Computed values

Q: What does transition-state theory on rev-vdW-DF2//r²SCAN+rVV10 give for MoO2Cl2 adsorbed on a full inhibitor layer of 1,3-diisopropylimidazol-2-ylidene (bound by IiPr + H* → C9H17N2*; 0.7 per nm²) on amorphous SiO2 with 4.1 OH per nm² (1.45 nm² cell) (remark: not checked against measurements; one patch of a glass that a learned potential made; the slab has a lower form; with estimated vibrations)?
A: The Arrhenius activation energy of molecular desorption (400 °C) is 1.16 eV, the log10 of the rate constant of molecular desorption in s⁻¹ (250 °C) is 6.1, the log10 of the rate constant of molecular desorption in s⁻¹ (400 °C) is 8.6 and the log10 of the rate constant of molecular desorption in s⁻¹ (550 °C) is 10.2.

Q: What does harmonic transition-state theory on rev-vdW-DF2 give for the dissociation of Si₃H₈* into SiH₃SiH₂SiH₂* and H* on the Si-terminated C54 TiSi₂(111) surface precovered with 10.3 Cl atoms/nm² (1.36 nm² cell) (remark: this method missed its lab check on clean surfaces' barriers; the layer has a lower arrangement that the search missed; the surface itself rearranges; counts from the reactant's rearranged layer; the top may be too high, as its layer is in a higher form than the reactant's; may include a further rebuilding of the surface)?
A: The log10 of the reaction probability per collision from the gas (300 °C, if the layer doesn't block it) is -18.2.

Q: What does r²SCAN on HSE06 geometries give for interstitial iron in beta-Si₃N₄ (charge 0, spin 1, about S6 symmetry, nucleus: N with 3 Si at 1.74 to 1.75 Å, 2.48 Å from the atom with the most spin, mean of 6 alike)?
A: The quadrupole coupling eQVzz/h of ¹⁴N is -1.66 MHz and the net spin on the atom (in its Voronoi cell) is 0.007 electrons.

Task: estimate the ωB97X-D3(BJ) result for gaseous InMe2(CH2Ph)⁻ (doublet, anion of: (benzyl)dimethylindium).
Answer: Hirshfeld charge on the In atom 0.14 e, Hirshfeld charge on each methyl ligand -0.33 e, Hirshfeld charge on the benzyl ligand -0.47 e, Hirshfeld spin population on the In atom 0.72, Hirshfeld spin population on each methyl ligand 0.09 and Hirshfeld spin population on the benzyl ligand 0.10

Task: estimate the r²SCAN-D4//ωB97X-D3(BJ) result for the gas-phase dissociative electron attachment e⁻ + HfCp2H → HfCpH⁻ + Cp (remark: not checked against measurements).
Answer: thermochemical threshold energy at 0 K 4.39 eV

Task: estimate the r²SCAN+rVV10 result for F* on Si(100)-(2×1) (1 NH₂ + 1 H per dimer, all NH₂ on the same side of the row) (coverage 0.85 per nm²) (remark: not checked against measurements; a bond of the surface opens).
Answer: adsorption energy (negative if bound) -3.98 eV and adsorption energy (against half a free F2 molecule) -3.12 eV

Q: What does HSE06 (partly with r²SCAN force constants) + T-matrix and Boltzmann transport give for scandium substituting for indium in ZnInGaO₄ (R3m, rhombohedral) (ordered model, neutral, averaged over directions) (remark: the same calculation in r2SCAN missed its lab check; the real, disordered material conducts heat much less well)?
A: The threshold defect concentration (lowering the lattice thermal conductivity at 300 K by 10%) is 2.2e+20 cm⁻³.

Task: estimate the r²SCAN+rVV10//rev-vdW-DF2 result for the reaction CH3NH2* → CH3NH* + H* on Al/Sc-terminated Al3Sc(111) (remark: the same calculation in rev-vdW-DF2 missed its lab check).
Answer: activation barrier from the adsorbed reactant 1.28 eV and energy of the transition state relative to the gas-phase reactant 0.05 eV

Q: What does RPBE//r²SCAN+rVV10 give for AlN(10-10), with one F on each top Al and one H on each top N, after replacing 1.1 N per nm² by 3 F each (0.93 nm² cell) (remark: a rebuilt layer, which a real surface needn't reach)?
A: The shift of the vacuum level from the unmodified surface (against the potential deep in the slab) is 0.36 eV.

Q: What does PW6B95-D3(BJ)//ωB97X-D3(BJ) (ωB97X-V for some structures) give for an oxidative-addition intermediate in the homogeneous gas reaction between Ru(C₆H₆) and H₂ that produces RuH₂(C₆H₆) (triplet, with both the old and the new bonds) (remark: not checked against measurements)?
A: The enthalpy at 298 K relative to the separated reactants is -70.7 kJ/mol.

Q: What does harmonic transition-state theory on r²SCAN+rVV10//rev-vdW-DF2 give for the reaction Ru(Me-amd)* → Ru(CH3NC(CH2)NCH3)* + H* on Ru(10-11) (Me-amd: N,N'-dimethylacetamidinate) (remark: the same calculation in rev-vdW-DF2 missed its lab check on barriers)?
A: The log10 of the forward rate constant in s⁻¹ (200 °C) is 10.1, the log10 of the forward rate constant in s⁻¹ (300 °C) is 10.6, the log10 of the forward rate constant in s⁻¹ (400 °C) is 11.0 and the log10 of the backward rate constant in s⁻¹ (300 °C, per site at unit coverages) is 6.1.

Q: What does DFT (PBEsol) give for Be-doped rock-salt MgO (1 Be replacing Mg in 16 formula units) ((111) film clamped to the lattice of VN, space group Cm) (remark: not checked against measurements)?
A: The strain energy relative to the stress-free cell is 34.5 meV per formula unit, the mean in-plane stress (positive if tensile) is -11.6 GPa and the imposed biaxial strain (positive if tensile) is -2.92 %.

Task: estimate the PBE0-D3(BJ)//ωB97X-D3(BJ) result for the gas-phase dissociative electron attachment e⁻ + GaH(OMe)2 → GaH(OMe)⁻ + OCH3 (remark: not checked against measurements).
Answer: thermochemical threshold energy at 0 K 2.18 eV

Q: What does ωB97M-V//PBE0-D3(BJ) give for the gas-phase reaction BBr2 → BBr + Br (remark: not checked against measurements)?
A: The bond dissociation enthalpy at 298 K is 254.4 kJ/mol, the Gibbs energy of reaction at 298 K and 1 bar is 223 kJ/mol, the Gibbs energy of reaction at 500 K and 1 bar is 201 kJ/mol and the Gibbs energy of reaction at 700 K and 1 bar is 179 kJ/mol.

Q: What does dielectric-dependent range-separated hybrid r²SCAN give for V_Pt in free-standing monolayer 1T-PtSe₂ (remark: depends on the cell's size; such values missed their lab check)?
A: The transition level above valence band (+1/0) is 0.65 eV, the transition level below conduction band (+1/0) is 1.82 eV and the transition level relative to the vacuum level (+1/0) is -5.79 eV.

Task: estimate the RPBE ΔSCF on r²SCAN+rVV10 geometries result for an N atom (bonded to O, and to Ti of the surface) of intact adsorbed NO on clean TiN(100) surface (coverage 0.86 per nm²) (remark: not checked against measurements).
Answer: core-level N 1s binding-energy shift (relative to N bonded to 3 H in gaseous NH3, after adding the adsorbate-free surface's work function) -5.80 eV

Task: estimate the r²SCAN-D4//ωB97X-D3(BJ) result for the gas-phase dissociative ionization e⁻ + SiMe3I → SiMe2I⁺ + CH3 + 2 e⁻ (remark: not checked against measurements).
Answer: thermochemical threshold energy at 0 K 10.26 eV

Task: estimate the CCSD(T)//PBE0-D3(BJ) result for the gas-phase reaction Ge(OiPr)2 → GeH(OiPr) + Me2CO (remark: not checked against measurements).
Answer: reaction enthalpy at 298 K 159.3 kJ/mol

Task: estimate the r2SCAN meta-GGA result for ZrO₂:(Y,Mo) in the polar Pca2₁ phase, on 12.5% and 6.25% of cation sites respectively (stress-free, one quasi-random Zr26Y4Mo2O64 cell, uniform polarization reversal through the tetragonal structure) (remark: the same calculation in r2SCAN+rVV10 missed its lab check; probably an upper bound; real films switch at far lower fields).
Answer: intrinsic coercive field from the path's steepest slope (forward) 7.8 MV/cm and intrinsic coercive field from the path's steepest slope (backward) 9.6 MV/cm

Task: estimate the r²SCAN+rVV10 result for t-phase ZrO₂ (P42/nmc) with 6.25% La (cation-site basis) and 1.56% compensating O vacancies (O-site basis) (clamped to the polar phase's (001) plane at -3% biaxial strain, in its own lowest orientation, one quasi-random Zr30La2O63 cell).
Answer: mean Bader charge of La 2.14 e, mean Bader charge of Zr 2.69 e and mean Bader charge of O -1.35 e

Task: estimate the optB88-vdW//r²SCAN+rVV10 result for the reaction Hf(NMe2)4 → Hf(NMe2)3* + NMe2* (Hf(NMe2)4 = tetrakis(dimethylamido)hafnium) at a full inhibitor layer of chlorotrimethylsilane (bound by SiMe3Cl → SiC3H9* + Cl*; 2.0 per nm²) on pristine W(110) (1.48 nm² cell) (remark: not checked against measurements; from a constrained structure, not a true saddle; the inhibitors move aside, over an unknown barrier).
Answer: transition-state energy (relative to the separated reactants) -0.20 eV, activation barrier (from the adsorbed state) 0.93 eV and shift of the transition-state energy by the inhibitor (inhibited less uninhibited surface, each at its best site) 2.76 eV

Q: What does CCSD(T)//PBE0-D3(BJ) give for the gas-phase reaction SiMe3(NHMe) → SiMe3 + NHMe (remark: not checked against measurements)?
A: The bond dissociation enthalpy at 298 K is 424.1 kJ/mol.

Q: What does harmonic transition-state theory on RPBE//rev-vdW-DF2 give for the elementary step CHCHCC* → CCHCC* + H* at the Al/Co-terminated (110) surface of CoAl?
A: The log10 of the forward rate constant in s⁻¹ (200 °C) is 8.2, the log10 of the forward rate constant in s⁻¹ (300 °C) is 9.1, the log10 of the forward rate constant in s⁻¹ (400 °C) is 9.8 and the log10 of the backward rate constant in s⁻¹ (300 °C, per site at unit coverages) is 6.8.

Task: estimate the ωB97M-V//r²SCAN+rVV10 result for C₂H₆ adsorbed on fluorinated monoclinic HfO₂(001) with 7.6 bridging F per nm² (coverage 0.95 per nm², intact) (remark: not checked against measurements; one of several forms of this termination; the surface is metastable, as it has a lower form).
Answer: adsorption energy (negative if bound) -0.41 eV

Task: estimate the ωB97M-V/SMD//B3LYP-D4 result for the splitting of [BF₃-OH]⁻ at its B-O bond by HF with water as the solvent (3 further explicit waters, etchant at 1 mol/L, direct path with no adduct) (remark: this method missed its lab check).
Answer: Gibbs energy of the reactant complex relative to the separated reactants (25 °C) 14.9 kJ/mol, Gibbs energy of the transition state relative to the separated reactants (B-F forms and B-O breaks, 25 °C) 106.6 kJ/mol and Gibbs energy of the product complex relative to the separated reactants (25 °C) -7.0 kJ/mol

Q: What does r²SCAN + dilute-defect thermodynamics give for antisite silicon on the nickel sublattice in Ni₂Si (Pnma, orthorhombic) (the 4c Ni site whose nearest neighbor is Si at 2.29 Å) (remark: not checked against measurements)?
A: The effective formation energy at low temperature (stoichiometric crystal) is 2.68 eV.

Q: What does DD-RSH-CAM give for Ag on Mo's site in 2H-MoS2 (P63/mmc) (remark: a charge may not be stable; a further charge may be stable)?
A: The lowest stable charge is -2 e.

Q: What does scalar-relativistic Hartree-Fock give for a pair of neutral He and Te atoms in vacuum (lowest electronic state found, relative to the separate atoms) (remark: not checked against measurements)?
A: The interaction energy (2.4 Å apart) is 0.445 eV, the interaction energy (2.6 Å apart) is 0.246 eV, the interaction energy (2.8 Å apart) is 0.135 eV and the interaction energy (3 Å apart) is 0.073 eV.

Task: estimate the PBEsol on r²SCAN geometries result for the I3 (T2) stacking fault on (0001) in Ti (P63/mmc) (remark: not checked against measurements).
Answer: fault energy 384 mJ/m²

Task: estimate the r²SCAN ΔSCF on r²SCAN+rVV10 geometries result for a Cl atom (bonded to Mo) of intact adsorbed MoCl5 on clean NiAl(110) surface (coverage 1.08 per nm²) (remark: not checked against measurements; may be in another magnetic state).
Answer: initial-state part of the Cl 2p3/2 shift (relative to Cl bonded to H in gaseous HCl, after adding the adsorbate-free surface's work function) -1.53 eV

Task: estimate the PBE0-D3(BJ)//ωB97X-D3(BJ) result for the gas-phase abstraction MoO2I2 + H → MoO2I + HI (remark: the same calculation in ωB97M-V missed its lab check on transition metals' reaction enthalpies).
Answer: reaction enthalpy at 298 K -6.4 kJ/mol

Task: estimate the ωB97M-V/SMD//B3LYP-D4 with 12 explicit outer waters result for aqueous [GaF2(OH)(H2O)3] (octahedral, singlet).
Answer: total intrinsic atomic orbital charge on the outer waters 0.06 e